First-principles data

We ran hybrid DFT (HSE06) on hexagonal AgCuGa₂O₄ (P-6m2) (under 1.5 GPa) and found that its softest optical mode frequency at q = 0 (negative if unstable) is 41.74 cm-1.
When rhombohedral ZrMoC₂ (R3m) is calculated with DFT (r2SCAN), the softest optical mode frequency at q = 0 (negative if unstable) is 62.08 cm-1.
We ran DFT (r2SCAN) on ScAl2CNO (R-3m) (+3% uniaxial strain along [11-20], other dimensions held) and found that its softest optical mode frequency at q = 0 (negative if unstable) is 114.5 cm-1.
When SrUO4 (R-3m) is calculated with DFT (r2SCAN), the softest optical mode frequency at q = 0 (negative if unstable) is 125.8 cm-1, the average electronic part of the relative permittivity is 5.628, the static refractive index n(0) averaged over directions is 2.372 and the birefringence (ne − no) is -0.370.
When rhombohedral CsAg₂YCl₆ (R-3) is calculated with DFT (r2SCAN), the softest optical mode frequency at q = 0 (negative if unstable) is 32.38 cm-1, the average electronic part of the relative permittivity is 2.656, the static refractive index n(0) averaged over directions is 1.630 and the birefringence (ne − no) is -0.140.
When Pt2Mo-type VNi₂ (Immm) (uniaxial strain ∥ [001]: +3%, transverse dimensions constant) is calculated with PET-OMAD-S (machine-learned potential), the softest optical mode frequency at q = 0 (negative if unstable) is 182.5 cm-1.
We ran DFT-PBEsol on Ge5SSeTe3 (Cm) (-2% biaxial strain in the (001) plane) and found that its softest optical mode frequency at q = 0 (negative if unstable) is 45.92 cm-1.
When monoclinic YInSc₂Al₂N₆ (Cm) (sheared by +4.5% between the [001] and [010] axes) is calculated with DFT (r2SCAN), the softest optical mode frequency at q = 0 (negative if unstable) is 132.2 cm-1, the average electronic part of the relative permittivity is 7.564 and the static refractive index n(0) averaged over directions is 2.750.
When Ti2WZn (Fm-3m) is calculated with vdW-DF2, the softest optical mode frequency at q = 0 (negative if unstable) is 145.6 cm-1.
We ran PET-OMat-S (machine-learned potential) on Au2In2BiSb (P-4m2) (+1% biaxial strain in the (001) plane) and found that its softest optical mode frequency at q = 0 (negative if unstable) is 38.23 cm-1.
When Pb2SnSTe2 (P3m1) is calculated with DFT-PBEsol, the softest optical mode frequency at q = 0 (negative if unstable) is 32.07 cm-1.
We ran DFT-PBEsol on rhombohedral ordered Mg₀.₅Cd₀.₅S (R3m) (-0.5% uniaxial strain parallel to [0001]) and found that its softest optical mode frequency at q = 0 (negative if unstable) is 57.90 cm-1, its average κL at 300 K is 11.87 W/(m·K), its κL perpendicular to c at 300 K is 13.37 W/(m·K), its κL,c(300 K) is 8.869 W/(m·K) and its directionally averaged lattice thermal conductivity at 300 K without isotope scattering is 12.29 W/(m·K).
We ran MACE-MPA-0 (machine-learned potential) on tetragonal Y₄AgZn (P4/mmm) and found that its softest optical mode frequency at q = 0 (negative if unstable) is 55.93 cm-1.
When AuCuAl (Ama2) is calculated with DFT-PBEsol, the softest optical mode frequency at q = 0 (negative if unstable) is 59.53 cm-1, the λep is 0.314 and the electron mean free path at 300 K is 14.44 nm.
We ran DFT-PBEsol on tetragonal Ni₆GaAs (P4/mmm) and found that its softest optical mode frequency at q = 0 (negative if unstable) is 127.0 cm-1.
We ran PET-OMat-S (machine-learned potential) on monoclinic Sr₅MgS₆ (C2/m) (uniaxial strain ∥ [010]: +2.4%, transverse dimensions constant) and found that its softest optical mode frequency at q = 0 (negative if unstable) is 39.76 cm-1.
When CsKPdGe2 (P-6m2) is calculated with hybrid DFT (HSE06), the softest optical mode frequency at q = 0 (negative if unstable) is 19.44 cm-1.
We ran DFT-PBEsol on hexagonal Cu₆ZnAl (P-6m2) and found that its softest optical mode frequency at q = 0 (negative if unstable) is 112.8 cm-1, its basal-plane ρe-ph at 300 K is 4.414 μΩ·cm, its phonon contribution to the c-axis resistivity at 300 K is 3.067 μΩ·cm, its λep is 0.216 and its electron mean free path at 300 K is 22.92 nm.
When orthorhombic GaBNAs (Pmc2₁) is calculated with PET-OMat-S (machine-learned potential), the softest optical mode frequency at q = 0 (negative if unstable) is 106.6 cm-1.
When orthorhombic ordered Ge₀.₅Si₂.₅C (Amm2) (lattice parameters set to SnSi₅C₂ values) is calculated with DFT (r2SCAN), the softest optical mode frequency at q = 0 (negative if unstable) is 80.59 cm-1.
When tetragonal Ti₄C₅ (I4/m) (lattice parameters set to Ti₄O₅ values) is calculated with DFT (r2SCAN), the softest optical mode frequency at q = 0 (negative if unstable) is 230.6 cm-1.
When tetragonal Hf₂Ti₂GeSi (P4mm) is calculated with hybrid DFT (HSE06), the softest optical mode frequency at q = 0 (negative if unstable) is 105.3 cm-1.
We ran r2SCAN+D3(BJ) on TiZr2S3Se3 (P3m1) and found that its softest optical mode frequency at q = 0 (negative if unstable) is 23.56 cm-1.
We ran DFT (r2SCAN) on TiNi2 (Fd-3m) and found that its softest optical mode frequency at q = 0 (negative if unstable) is -31.26 cm-1.